- NaAlSe2 in P-3m1: BEEF-vdW effective mass of electrons 0.42 m_0
- K4GaBr5 in I4, tetragonal: rSCAN effective mass of electrons 0.62 m_0
- ScCu2YO4 in P-3m1, trigonal: DFT (LDA) effective mass of electrons 0.85 m_0
- KBaOH in P4/nmm: DFT (r2SCAN) effective mass of electrons 0.60 m_0
- RbNaZnSe2 in I-4m2, tetragonal: mBEEF effective mass of electrons 0.24 m_0
- K2OsO2Br3Cl in Fmm2, orthorhombic: MS0 (remark: doubtful) effective mass of electrons 7.40 m_0
- RbNa2SbO4 in I-42m, tetragonal: DFT (PBEsol) effective mass of electrons 0.44 m_0
- Na2SrPbI6 in R3, rhombohedral: DFT (PBEsol) (remark: doubtful) effective mass of electrons 1.19 m_0
- ZrSn2S5Se in Cm, monoclinic: r²SCAN+rVV10 effective mass of electrons 0.86 m_0
- CrAlF6 in R-3, rhombohedral: PBEsol+U+SOC effective mass of electrons 2.54 m_0
- MgBiSbF8 in Cm, monoclinic: HSE06+D3(BJ) effective mass of electrons 1.72 m_0
- LuTaO4 in C2/m: DFT (PBEsol) effective mass of electrons 1.01 m_0